DFT results

[r²SCAN] an O vacancy near the interface of SiO2 on the polar faces of Al0.25Ga0.75N, 1.0 Å into the amorphous SiO2 from interface 1, the metal face, (0001), of Al0.25Ga0.75N against SiO2, at a site bonded to 1 Al + 1 Si (remark: one site in one model; a metastable level in HSE06; includes a wider rearrangement of the stack; the same calculation in HSE06 missed its lab check): thermodynamic charge transition level ε(+2/+1) referenced to the Al₀.₂₅Ga₀.₇₅N valence band maximum = 2.01 eV
[r²SCAN] N vacancy in the near-interface region of Si₃N₄ on polar-face Al₀.₂₅Ga₀.₇₅N, site 1.4 Å inside Al₀.₂₅Ga₀.₇₅N from interface 1, where the metal face (0001) of Al₀.₂₅Ga₀.₇₅N meets Si₃N₄, with 4 Ga nearest neighbours (remark: one site in one model; a metastable level in HSE06; the same calculation in HSE06 missed its lab check): thermodynamic charge transition level ε(+3/+2) referenced to the Al₀.₂₅Ga₀.₇₅N valence band maximum = 0.14 eV, thermodynamic charge transition level ε(+2/+1) referenced to the Al₀.₂₅Ga₀.₇₅N valence band maximum = 0.04 eV